Simulation summary

formula, method, remark, result
CsCl-type NdHg(100)/brownmillerite-type Ca2Al2O5(110) stack, r2SCAN+rVV10, this method failed a lab check: work of separation, work of interfacial separation 1.79 J m⁻²
"cubic LuPd(110)/β-Lu2Si2O7(010) stack, lattice match 4", r2SCAN+rVV10, this method failed a lab check: work of separation, work of interfacial separation 1.49 J m⁻²
cubic ZnS(110)/orthorhombic SiSe2(110) stack, r2SCAN+rVV10, -, work of interfacial separation 0.269 J m⁻²; shortest nearest-neighbor distance across the interface 2.78 Å; interface dipole (ID) 0.556 eV
Fm-3m CoSi2(110) on P213 CoSi(110), r2SCAN+rVV10, -, work of interfacial separation 2.87 J m⁻²; shortest nearest-neighbor distance across the interface 2.23 Å; ΔΦ (film relative to the substrate) -0.0954 eV
P63/mmc Ru2B3(10-10) on Cmcm YSi(010), r2SCAN+rVV10, -, work of interfacial separation 3.05 J m⁻²; shortest nearest-neighbor distance across the interface 2.07 Å; ΔΦ (film relative to the substrate) 2.64 eV
tetragonal MnO2(110)/cubic AlAs(110) stack, r2SCAN+rVV10, -, work of interfacial separation 1.97 J m⁻²; shortest nearest-neighbor distance across the interface 1.77 Å; interface dipole (ID) 2.26 eV
hexagonal BaAgP(10-12)/tetragonal CdSnAs2(110) stack, r2SCAN+rVV10, -, work of interfacial separation 1.15 J m⁻²; shortest nearest-neighbor distance across the interface 2.53 Å; interface dipole (ID) -1.86 eV
rhombohedral PdCoO2(0001)/cubic CaO(100) stack, r2SCAN+rVV10, this method failed a lab check: work of separation, work of interfacial separation 1.61 J m⁻²